Computed values

formula & space group & method & density of electronic states g(E) within roughly 0.2 eV on either side of the Fermi level [states/eV per atom] \\
\hline
WPtNi2Al4 & R3m & rMS-RPBEl & 0.547 \\